* Si4U2W3 [#14]: PBE E_form -0.31 eV/atom
* γ-H2V: PBE E_form -0.21 eV/atom